Simulation summary

ZrSn3Se8 (space group P-3m1), +3% uniaxial strain along [1-100]
functional: SevenNet-l3i5+D3(BJ) (machine-learned potential)
energy relative to the unstrained cell: 4.558 meV/atom
uniaxial stress, positive in tension: 1.893 GPa

LaNiSi (space group I4_1md), -2% biaxial strain in the (001) plane
functional: MACE-MPA-0 (machine-learned potential)
energy relative to the unstrained cell: 4.900 meV/atom
mean in-plane stress, positive in tension: -1.906 GPa

InGaPSb (space group Cm), -0.8% uniaxial strain along [001]
functional: PET-OMat-S (machine-learned potential)
energy relative to the unstrained cell: 0.303 meV/atom
uniaxial stress, positive in tension: -0.415 GPa

Ga3AlSb2As2 (space group Pmm2), +2% biaxial strain in the (100) plane
functional: DFT-PBEsol
energy relative to the unstrained cell: 7.392 meV/atom
mean in-plane stress, positive in tension: 2.262 GPa